Calculated properties

| crystal | case | functional | remark | intrinsic-atomic-orbital (IAO) charge of O (ground state) [e] |
|---|---|---|---|---|
| SiO2 film on the Si(001) substrate | O atom (bonded to 1 B at 1.37 Å and 1 Si at 1.61 Å with an angle of 129°; bonded to the added B; 4.2 Å into the amorphous SiO2 from the interface) at a Si dangling bond (backed by three O) with B in place of the Si (charge 0; 3.3 Å into the amorphous SiO2 from the interface) in a stack | HSE06 | one small model of the interface | -0.72 |
| amorphous HfO2 on amorphous SiO2 | O atom (bonded to 3 Hf at 2.05 to 2.29 Å; 2.8 Å from the defect's centre; 1.7 Å into the amorphous HfO2 from the interface) at Ti on Hf's site (charge -3; spin moment 1 μB; at the interface) in a stack | HSE06 | one small model of the interface; includes a wider rearrangement of the stack; atoms move off their sites | -0.84 |
| La-doped HfO2/SiO2/Si(001) | O atom (bonded to 2 Si at 1.59 to 1.60 Å with an angle of 147°; 3.1 Å into the amorphous SiO2 from the Si/SiO2 interface at the channel's lower face) in a stack | HSE06 | one small model of the interface | -0.93 |